First-principles data

DD-PBE0 on HSE06 geometries predicts that a N–Ge defect pair (N(O)–Ge(In)) in c-indium(III) oxide (charge +1, spin 1/2, on the In site with 6 O at a mean 2.18 Å, about C1 symmetry, nucleus: In with 5 O at 2.13 to 2.32 Å and 1 N at 2.25 Å, 2.25 Å from the atom with the most spin) (remark: this charge is never the stable one; the isotropic part lacks core polarization) has an indium-115 isotropic HFC constant of -145 MHz and an anisotropic ¹¹⁵In hyperfine interaction constant b (A∥ = a + 2b) of -3.35 MHz. PBEsol on HSE06 geometries gives N on O's site next to Zn on Ga's site in InGaZnO4 (space group P2/m) (Ga and Zn ordered in rows, charge +3, spin 1/2, on the O site with 1 Ga and 3 In at a mean 2.15 Å, about C1 symmetry, nucleus: In with 6 O at 2.12 to 2.32 Å, 3.07 Å from the atom with the most spin) (remark: the isotropic part lacks core polarization) an indium-115 isotropic HFC constant of 71.9 MHz and an anisotropic ¹¹⁵In hyperfine interaction constant b (A∥ = a + 2b) of 2.86 MHz.